DFT results

With r²SCAN, with a whole hole, we obtain for Al3 Ca3 N5 in P-1 (element: N, hole: whole) a N K-edge energy at the first inflection point (full core hole) of 397.9 eV, a photon energy of the first N K-edge NEXAFS peak (FCH) of 401.0 eV, a N K-edge XANES first-peak cross section (full core hole) of 1.369 Mb and a photon energy of the most intense N 1s NEXAFS resonance with a full core hole of 404.5 eV. Calculations on Ge1 N1 Ti2 in P6$_{3}$/mmc (element: N, hole: whole) with r²SCAN, with a whole hole yield a N K-edge energy at the first inflection point (full core hole) of 397.8 eV, a photon energy of the first N K-edge NEXAFS peak (FCH) of 400.8 eV, a N K-edge XANES first-peak cross section (full core hole) of 1.928 Mb and a photon energy of the most intense N 1s NEXAFS resonance with a full core hole of 400.8 eV.